First-principles data

Crystal; Method; Remark; Hopping rate per path along the step edge, at its foot, at 25 °C [s⁻¹]; Hopping rate per path along the step edge, at its foot, at 100 °C [s⁻¹]; Hopping rate per path along the step edge, at its foot, at 250 °C [s⁻¹]; Hopping rate per path along the step edge, at its foot, at 400 °C [s⁻¹]
single Ir atom adsorbed at an A-type, square-microfaceted step of Cu(111); transition-state theory on RPBE with r²SCAN+rVV10's prefactor; "the same calculation in r2SCAN+rVV10 missed its lab check on barriers; the adatom is metastable, as it's lower once it enters or rearranges the surface"; 440; 41000; 7.3e+06; 1.3e+08
single ruthenium adatom at the Ta-substituted A step (square microfacet) of Ru(0001), Ta in every third edge site; transition-state theory on PBEsol; "the same calculation in r2SCAN+rVV10 missed its lab check on barriers; the added element's arrangement is assumed"; 8.2e-09; 0.00013; 7.8; 3500